Simulation summary

| crystal | space group | case | functional | result | expt. |
|---|---|---|---|---|---|
| yttrium orthoaluminate | R3̄c | - | PBEsol | density 5.417 g cm⁻³; mean NN distance 1.956 Å; cell length a 5.257 Å; length of lattice vector c 12.60 Å; average distance from Y to its 12 nearest neighbors 2.625 Å | YAlO3 (orthorhombic perovskite, Pnma): density 5.35 g/cm³ |
| MnFe₃Ni₃Co | Amm2 | (1+1) SL | PBEsol | density 8.499 g cm⁻³; mean NN distance 2.421 Å; cell length a 4.107 Å; b-axis lattice constant 8.193 Å; length of lattice vector c 5.312 Å; average distance from Fe to its 8 nearest neighbors 2.442 Å | - |
| Hf2CN | P4/mmm | 1 + 1 superlattice | PBE | density 13.15 g cm⁻³; mean NN distance 2.295 Å; cell length a 3.247 Å; length of lattice vector c 4.589 Å; average distance from N to its 6 nearest neighbors 2.295 Å; average distance from C to its 6 nearest neighbors 2.295 Å | - |
| Ti₂Ni₂SiGe | R3m | (2+2) SL | PBEsol | density 6.083 g cm⁻³; mean NN distance 2.390 Å; cell length a 3.927 Å; length of lattice vector c 38.49 Å; average distance from Si to its 4 nearest neighbors 2.393 Å; average distance from Ge to its 4 nearest neighbors 2.417 Å | - |
| Ba2TaSnO6 | P4/mmm | 2 + 2 superlattice | PBEsol | density 8.002 g cm⁻³; mean NN distance 2.208 Å; cell length a 4.104 Å; length of lattice vector c 16.52 Å; average distance from Sn to its 6 nearest neighbors 2.074 Å; average distance from Ta to its 6 nearest neighbors 2.039 Å | - |
| WMoSe₂S₂ | P3m1 | - | rev-vdW-DF2 | density 7.256 g cm⁻³; mean NN distance 2.459 Å; cell length a 3.234 Å; length of lattice vector c 12.68 Å; average distance from S to its 3 nearest neighbors 2.419 Å | - |
| InAlGaN₃ | Pmm2 | (1+1) SL | PBE | density 5.557 g cm⁻³; mean NN distance 1.964 Å; cell length a 3.279 Å; b-axis lattice constant 9.899 Å; length of lattice vector c 4.668 Å; average distance from Ga to its 4 nearest neighbors 1.978 Å | - |
| SrLaPd₄Ge₄ | Pmmn | (2+2) SL | r2SCAN | density 7.948 g cm⁻³; mean NN distance 2.675 Å; cell length a 4.414 Å; b-axis lattice constant 10.14 Å; length of lattice vector c 8.805 Å; average distance from La to its 16 nearest neighbors 3.361 Å | - |
| In2GaAlAs2P2 | Pm | 4 + 4 superlattice | PBEsol | density 4.660 g cm⁻³; mean NN distance 2.452 Å; cell length a 5.773 Å; b-axis lattice constant 4.074 Å; length of lattice vector c 16.31 Å; angle β between the conventional lattice vectors a and c 90.01 degrees | - |
| Ti₂Pt₂SiGe | P4̄m2 | (2+2) SL | LDA | density 9.746 g cm⁻³; mean NN distance 2.523 Å; cell length a 4.133 Å; length of lattice vector c 11.70 Å; average distance from Ge to its 4 nearest neighbors 2.550 Å; average distance from Si to its 4 nearest neighbors 2.514 Å | - |
| In2AlGaP4 | Pm | 1 + 1 superlattice | PBE | density 3.966 g cm⁻³; mean NN distance 2.429 Å; cell length a 7.014 Å; b-axis lattice constant 4.051 Å; length of lattice vector c 7.032 Å; angle β between the conventional lattice vectors a and c 109.4 degrees | - |
| CaPbCl₄ | R3̄m | (2+2) SL | PBEsol | density 4.147 g cm⁻³; mean NN distance 2.882 Å; cell length a 4.803 Å; length of lattice vector c 46.79 Å; average distance from Ca to its 8 nearest neighbors 2.890 Å; average distance from Pb to its 8 nearest neighbors 2.982 Å | - |
| In₆PNAs₄ | Pmm2 | (1+1) SL | PBEsol | density 5.677 g cm⁻³; mean NN distance 2.450 Å; cell length a 4.142 Å; b-axis lattice constant 12.56 Å; length of lattice vector c 5.813 Å; average distance from N to its 4 nearest neighbors 2.260 Å | - |
| Ta₂CN | P6̄2m | (1+1) SL | r2SCAN | density 13.63 g cm⁻³; mean NN distance 2.103 Å; cell length a 5.268 Å; length of lattice vector c 5.897 Å; average distance from N to its 5 nearest neighbors 2.182 Å; average distance from C to its 5 nearest neighbors 2.154 Å | - |
| In₄AsPSb₂ | P222 | (3+3) SL | PBEsol | density 5.479 g cm⁻³; mean NN distance 2.665 Å; cell length a 6.241 Å; b-axis lattice constant 6.284 Å; length of lattice vector c 18.75 Å; average distance from As to its 4 nearest neighbors 2.672 Å | - |
| RbKNb₂O₆ | P4mm | (1+1) SL | PBE | density 4.133 g cm⁻³; mean NN distance 2.087 Å; cell length a 5.441 Å; length of lattice vector c 5.515 Å; average distance from K to its 12 nearest neighbors 3.190 Å; average distance from Rb to its 12 nearest neighbors 3.220 Å | - |
| zinc(II) oxide | P4/nmm | - | PBE+D3(BJ) | density 5.036 g cm⁻³; mean NN distance 2.015 Å; cell length a 3.979 Å; length of lattice vector c 3.389 Å; average distance from Zn to its 4 nearest neighbors 2.015 Å | ZnO (hexagonal, P63mc): density 5.7 g/cm³ (293 K) |
| Ga₂AlInO₆ | Pm | (2+2) SL | PBEsol | density 5.658 g cm⁻³; mean NN distance 1.889 Å; cell length a 5.929 Å; b-axis lattice constant 3.092 Å; length of lattice vector c 12.40 Å; angle β between the conventional lattice vectors a and c 103.1 degrees | - |
| La₄BiSbO₄ | P4/mmm | (1+1) SL | r2SCAN | density 6.759 g cm⁻³; mean NN distance 2.628 Å; cell length a 4.062 Å; length of lattice vector c 14.15 Å; average distance from Bi to its 20 nearest neighbors 3.966 Å; average distance from Sb to its 20 nearest neighbors 3.875 Å | - |
| Mg₃SbAs | P2/c | (2+2) SL | PBEsol | density 3.819 g cm⁻³; mean NN distance 2.704 Å; cell length a 6.952 Å; b-axis lattice constant 8.835 Å; length of lattice vector c 7.633 Å; angle β between the conventional lattice vectors a and c 90.36 degrees | - |
| In₂AlGaSSe₃ | P3m1 | (2+2) SL | PBE+D3(BJ) | density 4.773 g cm⁻³; mean NN distance 2.533 Å; cell length a 3.831 Å; length of lattice vector c 32.59 Å; average distance from Ga to its 4 nearest neighbors 2.499 Å; average distance from Al to its 4 nearest neighbors 2.490 Å | - |
| CsLuScCAs | P4mm | (1+1) SL | PBEsol | density 4.834 g cm⁻³; mean NN distance 2.608 Å; cell length a 4.505 Å; length of lattice vector c 14.89 Å; average distance from Lu to its 2 nearest neighbors 2.337 Å; average distance from Sc to its 2 nearest neighbors 2.302 Å | - |
| Ti₄AlGaC₂ | P6̄m2 | (1+1) SL | PBEsol | density 4.804 g cm⁻³; mean NN distance 2.278 Å; cell length a 3.042 Å; length of lattice vector c 13.47 Å; average distance from Ga to its 12 nearest neighbors 2.926 Å; average distance from Al to its 12 nearest neighbors 2.955 Å | - |
| NbSiC₂ | P6₃mc | - | PBEsol | density 4.944 g cm⁻³; mean NN distance 1.954 Å; cell length a 3.202 Å; length of lattice vector c 10.97 Å; average distance from Nb to its 4 nearest neighbors 2.074 Å | - |